Computed values

| formula | case | theory | remark | energy of dissociation at 0 K [eV] |
|---|---|---|---|---|
| the gas-phase dissociation PCl2(NEt2)⁻ → PCl(NEt2)⁻ + Cl | - | ωB97M-V//ωB97X-D3(BJ) | not checked against measurements | 3.08 |
| gas-phase dissociation C2F5CH=CH2⁺ → C2F5⁺ + C2H3 | parent molecule: 3,3,4,4,4-pentafluoro-1-butene | ωB97M-V//ωB97X-D3(BJ) | not checked against measurements | 2.89 |
| gas-phase dissociation Ga(acac)3⁻ → Ga(acac)2 + acac⁻ | acac: acetylacetonato | ωB97M-V//ωB97X-D3(BJ) | not checked against measurements | 1.65 |
| gas-phase dissociation Ir(OAc)⁺ → Ir + OAc⁺ (rearranged) | - | ωB97M-V//ωB97X-D3(BJ) | not checked against measurements | 3.27 |
| gas-phase dissociation AlCl(NEt2)⁻ → AlCl + NEt2⁻ | - | ωB97M-V//ωB97X-D3(BJ) | not checked against measurements | 2.86 |
| gas-phase dissociation Ni(CO)2(PMe3)⁺ → Ni(CO)(PMe3)⁺ + CO | - | ωB97M-V//ωB97X-D3(BJ) | not checked against measurements; far from the other functionals; the double hybrid and the other functionals disagree | 0.83 |
| gas-phase dissociation GaH2(NMe3)⁺ → GaH(NMe3)⁺ + H | - | ωB97M-V//ωB97X-D3(BJ) | not checked against measurements | 3.37 |
| gas-phase dissociation Ta(NEt2)⁻ → Ta + NEt2⁻ | - | ωB97M-V//ωB97X-D3(BJ) | not checked against measurements; an atom's spin-orbit lowering may be too small | 2.87 |
| unimolecular decomposition MoI₃⁻ → I⁻ + MoI₂ in vacuum | - | ωB97M-V//ωB97X-D3(BJ) | not checked against measurements | 2.62 |
| the gas-phase dissociation EtCHO⁺ → CH3CH2CO + H⁺ | parent molecule: propanal | ωB97M-V//ωB97X-D3(BJ) | not checked against measurements | 7.38 |
| ZrCl₃(NCO)⁻(g) → ZrCl₃⁻(g) + NCO(g) | - | ωB97M-V//ωB97X-D3(BJ) | not checked against measurements; a ground state's spin is unsure | 5.25 |
| the gas-phase dissociation ZrCl2Br2⁺ → ZrClBr2 + Cl⁺ | - | ωB97M-V//ωB97X-D3(BJ) | not checked against measurements | 7.37 |
| gas-phase dissociation TaCl4(OSiMe3)⁺ (in loosely held pieces) → TaCl4 + OSiMe3⁺ (rearranged) | - | ωB97M-V//ωB97X-D3(BJ) | not checked against measurements | 1.49 |
| gas-phase dissociation PdCpF⁺ → PdCp⁺ + F | - | ωB97M-V//ωB97X-D3(BJ) | not checked against measurements | 2.65 |
| gas-phase dissociation Ge(O)Me2⁻ → Ge(O)Me⁻ + CH3 | - | ωB97M-V//ωB97X-D3(BJ) | not checked against measurements | 1.43 |
| gas-phase dissociation GeCl2(NMe3)⁺ → GeCl(NMe3)⁺ + Cl | - | ωB97M-V//ωB97X-D3(BJ) | not checked against measurements | 1.91 |